First-principles data

- BaSi$_2$O$_5$(100)/Cu$_2$HgSiSe$_4$(010) interface: r2SCAN+rVV10 work of separation per unit area 0.223 J m⁻², shortest nearest-neighbour distance across the interface 3.25 Å, interfacial dipole shift -0.170 eV
- AlTaO$_4$(001)/tetragonal GeO$_2$(100) interface: r2SCAN+rVV10 work of separation per unit area 2.73 J m⁻², shortest nearest-neighbour distance across the interface 1.85 Å, interfacial dipole shift -1.23 eV
- Pm-3m Cu3Au(110) on F-43m GaN(110): r2SCAN+rVV10 (remark: this method failed a lab check: work of separation) work of separation per unit area 1.88 J m⁻²
- PbS(111)/rhombohedral Al$_2$O$_3$(0001) interface: r2SCAN+rVV10 work of separation per unit area 1.04 J m⁻², shortest nearest-neighbour distance across the interface 2.27 Å, interfacial dipole shift 0.292 eV
- Fm-3m CaTe(100) on I4/mmm Ca4As2O(001), fit 2: r2SCAN+rVV10 work of separation per unit area 0.404 J m⁻², shortest nearest-neighbour distance across the interface 3.15 Å, interfacial dipole shift 0.109 eV
- Im-3m Fe(110) on I-42d CuInTe2(110), fit 2: r2SCAN+rVV10 (remark: this method failed a lab check: work of separation) work of separation per unit area 1.94 J m⁻²
- Y$_2$MoO$_6$(100)/SrTiO$_3$(100) interface: r2SCAN+rVV10 work of separation per unit area 1.39 J m⁻², shortest nearest-neighbour distance across the interface 1.99 Å, interfacial dipole shift 0.0831 eV
- ScSi(010)/monoclinic HfO$_2$(11$\bar{1}$) interface: r2SCAN+rVV10 (remark: this method failed a lab check: work of separation) work of separation per unit area 1.51 J m⁻²
- BaCu$_4$S$_3$(011)/AlGaAs$_2$(100) [zincblende (110)] interface: r2SCAN+rVV10 work of separation per unit area 1.08 J m⁻², shortest nearest-neighbour distance across the interface 2.25 Å, interfacial dipole shift -0.264 eV
- Pd(111)/SnO$_2$(110) interface, fit 3: r2SCAN+rVV10 (remark: this method failed a lab check: work of separation) work of separation per unit area 1.68 J m⁻²
- hexagonal MoTe$_2$(0001)/CaSc$_2$O$_4$(100) interface: r2SCAN+rVV10 work of separation per unit area 0.365 J m⁻², shortest nearest-neighbour distance across the interface 3.15 Å, interfacial dipole shift 0.303 eV
- P63/mmc Ti(0001) on P4/nmm BaZrN2(001), fit 2: r2SCAN+rVV10 (remark: this method failed a lab check: work of separation) work of separation per unit area 1.71 J m⁻²
- fcc Co(111)/Ni(111) interface: r2SCAN+rVV10 work of separation per unit area 5.14 J m⁻², shortest nearest-neighbour distance across the interface 2.46 Å, contact potential difference V$_{CPD}$ 0.268 eV
- PtCoO$_2$(01$\bar{1}$2)/PbZrO$_3$(001) interface: r2SCAN+rVV10 (remark: this method failed a lab check: work of separation) work of separation per unit area 1.98 J m⁻²
- Mg$_2$GeO$_4$(110)/SnO$_2$(100) interface: r2SCAN+rVV10 work of separation per unit area 1.87 J m⁻², shortest nearest-neighbour distance across the interface 1.83 Å, interfacial dipole shift -1.06 eV
- Ag(111) on MgAl2O4(001) (spinel structure): r2SCAN+rVV10 (remark: this method failed a lab check: a work of adhesion's change between two substrates) interface separation energy 0.630 J m⁻², interfacial work of adhesion (bounded above by 2γ of the metal) 0.625 J m⁻², wetting angle 120 °